DFT results

1. Hf5C4N (space group #12), Ti(Hf) defect (site 1 of 3), 1 in 15: HSE06 substitution energy 0.57 eV
2. Ge6Si3C (space group #119), Sn(C) defect, 1 in 5: SevenNet-l3i5 (machine-learned potential) substitution energy -2.35 eV
3. In2GaP2Sb (space group #44), Ge(Ga) defect, 1 in 5: SG4 (remark: doubtful: it includes the strain energy of another functional's geometry) substitution energy 1.18 eV
4. Pt2Pd4GeSi2 (space group #1), Fe(Pt) defect (3-fold site), 1 in 6: HSE06 (remark: doubtful: it includes the strain energy of another functional's geometry) substitution energy 1.01 eV